Computed values

PBEsol at r2SCAN's lattice predicts that the silicon-zinc pair (Si_Ga–Zn_Ga) in GaN (charge 0, C1 symmetry) has an average Si–N bond length over 4 bonds to the defect Si of 1.786 Å.